Q: What does r2SCAN+rVV10 give for a surface Hf atom (bonded to 5 O, and to N of the adsorbate; 0.8 Å below the adsorbate-free surface's top heavy atom) beside intact adsorbed HNMe2 on bare monoclinic HfO2(001) (coverage 0.95 per nm²) (remark: the surface is metastable, as it has a lower form)?
A: The smallest bond length d(Hf–O) is 1.98 Å, the longest Hf–O bond length is 2.40 Å and the distance from surface Hf to the bonded N atom of the adsorbate is 2.33 Å.